Calculated properties

We ran HSE06 on CaCl₆TlY (P-31c, trigonal) and found that its calculated E_g is 5.32 eV.

When C16H13BrFN3O2S (P-1) is calculated with HSE06, the calculated E_g is 2.94 eV.